Computed values

When Sb at the Se position in ordered ZnBeTe0.5Se1.5 in Pc, No. 7 is calculated with r2SCAN, against HSE06's band edges, the Sb acceptor level above the valence band maximum is 1.17 eV and the deepest defect level measured from the nearest band edge is 1.17 eV.